{"compound": "(11-20) AgBrO2Sr2 surface", "space_group": "R-3m", "system": "6.0 Å thick", "method": "r2SCAN+D3(BJ)", "VBM depth below vacuum [eV]": 3.89}